First-principles data

formula & space group & functional & mean Bi-site bond distance (CN = 4) [Å] \\
\hline
Al$_{2}$As$_{2}$BiIn & Pm & DFT-r2SCAN & 2.769 \\
In4Al3P6Bi & Cm & DFT-r2SCAN & 2.749 \\